{"formula": "unsupported (101) thin film of I41/amd anatase TiO2 with a thickness of 6 metal-atom layers", "case": "2×1 cell, bare, 1 Hf_Ti per 39 Å² cell, dopants in the second cation layer", "xc": "r²SCAN+rVV10", "remark": "not checked against measurements", "average effective coordination number (ECN) of hafnium atoms": 5.9, "average Hf–ligand distance in the first coordination shell [angstrom]": 2.043, "mean net atomic charge of Hf from Bader analysis [e]": 2.63, "mean bond-vector change far from the dopant atoms [angstrom]": 0.01}